Computed values

Calculations on Pd3Te2 in P2_1/m with r²SCAN yield a formation energy per atom of -0.3 eV/atom.
With r²SCAN, we obtain for CoPd4Cu3 in Im-3m a formation energy per atom of -0.1 eV/atom.
With r2SCAN+U, we obtain for NiV2O5 in P-1 a formation energy per atom of -2.2 eV/atom.
With r²SCAN, we obtain for Co3Rh4Pt in P4/mmm a formation energy per atom of 0.0 eV/atom.
With r2SCAN+rVV10, we obtain for InSbSiSe5 in P2_1/c a formation energy per atom of -0.5 eV/atom.
With r²SCAN, we obtain for NaTi2Se3 in P63/mmc a formation energy per atom of -1.3 eV/atom.
With r²SCAN, we obtain for Ge2TcO6 in P-31m a formation energy per atom of -1.7 eV/atom.
With r²SCAN, we obtain for Al3C2 in P-3m1 a formation energy per atom of -0.2 eV/atom.
Calculations on InTaF6 in R-3 with r²SCAN yield a formation energy per atom of -3.1 eV/atom.
Calculations on Mn3Ir13 in R-3m with r²SCAN yield a formation energy per atom of -0.2 eV/atom.
With r2SCAN+rVV10, we obtain for BeSnBi2 in P-1 a formation energy per atom of 0.1 eV/atom.
Calculations on Gd3O4 in Pnma with r2SCAN+rVV10 yield a formation energy per atom of -3.6 eV/atom.
With r²SCAN, we obtain for BaLa2SnTe2 in Cmcm a formation energy per atom of -1.6 eV/atom.
Calculations on FeNb2O7 in P-1 with r2SCAN+U+rVV10 yield a formation energy per atom of -2.4 eV/atom.
Calculations on V3(PO4)2 in Cmce with r2SCAN+U yield a formation energy per atom of -2.5 eV/atom.
Calculations on Al2NbVTe6 in P-1 with r2SCAN+rVV10 yield a formation energy per atom of -0.5 eV/atom.
Calculations on CsMo2Br6Cl in I41/amd with r2SCAN+U yield a formation energy per atom of -1.1 eV/atom.
With r2SCAN+U, we obtain for CuGaCrO4 in Imma a formation energy per atom of -1.9 eV/atom.
With r2SCAN+rVV10, we obtain for KAgMnTe2 in P4/nmm a formation energy per atom of -0.6 eV/atom.
Calculations on BiRuO5 in P21 with r2SCAN+rVV10 yield a formation energy per atom of -0.9 eV/atom.
With r2SCAN+U, we obtain for AgFe4F14 in Pnnm a formation energy per atom of -2.4 eV/atom.
Calculations on sulvanite-type Cu3NbTe4 with r2SCAN+rVV10 yield a formation energy per atom of -0.3 eV/atom.
With r²SCAN, we obtain for CaMgMo2N4 in P6_3/mmc a formation energy per atom of -1.1 eV/atom.
With r²SCAN, we obtain for LaHfNbO5 in Pca21 a formation energy per atom of -3.4 eV/atom.